Computed values

r2SCAN+rVV10 run on As2Se3 glass, reaction As-As + HCl → As-Cl + H-As of one molecule with one As-As bond, at one 2.48 Å bond picked as typical, with the attacked As bonded to 2 Se and 1 As, and the leaving As to 2 Se and 1 As at angles of 97° and 102° to the bond, with the molecule beside it, before it reacts (remark: a learned potential made the glass) finished: d(As_attacked–As_leaving) = 2.50 Å, distance between the attacked As and the Cl of the molecule = 3.22 Å, distance between the Cl of the molecule and the transferred H = 1.36 Å, separation between the departing arsenic and the hydrogen being transferred = 3.13 Å